{"formula": "CoTi", "sg": "Pm-3m", "xc": "MEAM (force field)", "remark": "not the ground state", "volume per atom [Å3/atom]": 12.5}
{"formula": "Sb2Sr2CaCu2O8", "sg": "I4/mmm", "xc": "r2SCAN+rVV10", "volume per atom [Å3/atom]": 14.0}
{"formula": "Ti3ScN4", "sg": "Cmmm", "xc": "GGA-PBEsol", "volume per atom [Å3/atom]": 9.7}
{"formula": "Ni20V3B6", "sg": "Fm-3m", "xc": "GGA-PBE", "volume per atom [Å3/atom]": 9.8}